First-principles data

LiFeO3 (space group R-3), neutral Li vacancy, supercell size: 40 atoms, reference: pure elements by r²SCAN -> defect formation enthalpy ΔHf 5.64 eV